InGaZnO4 in a low-density amorphous state at 5.24 g/cm³, Ga atom (bonded to 4 O; 3.98 Å from the defect) at interstitial H (charge -1; as H on metal; nearest metals In at 1.8 Å, Zn at 2.0 Å, Zn at 2.4 Å, Zn at 2.5 Å and In at 3.2 Å) / r²SCAN (remark: such values missed their lab check; a learned potential made the glass; usually not the lowest form at this charge) / gallium-71 quadrupolar coupling C_Q: -21.5 MHz / η (EFG): 0.59
gas-phase ion-pair formation e⁻ + NiPr → iPr⁻ + N⁺ + e⁻, parent molecule: isopropylnitrene / PBE0-D3(BJ)//ωB97X-D3(BJ) (remark: not checked against measurements) / thermodynamic threshold energy at 0 K: 18.28 eV